Calculated properties

AgCdGaTe3 in P1
functional: B3LYP
average volume per atom: 34 Å3/atom